First-principles data

formula  case  method  remark  ¹⁷O quadrupole coupling constant (C_Q) [MHz]
low-density a-InGaZnO4 model with ρ = 4.75 g·cm⁻³  O atom (bonded to 1 In, 1 Ga and 1 Zn; 3.90 Å from the defect) at an O vacancy holding one H (charge -1; as H on metal; the missing O was bonded to 2 In, 1 Ga and 1 Zn; nearest metals Ga at 1.7 Å, Zn at 2.6 Å, In at 2.6 Å, In at 3.0 Å and Zn at 3.4 Å)  HSE06 on r2SCAN geometries  such values missed their lab check; a learned potential made the glass; it may ionize in a larger cell; metals trap two of the electrons, and in HSE06 such forms are almost never as stable as charge +1; includes a lasting rearrangement of the glass; the sign means little, as η is near 1  -3.95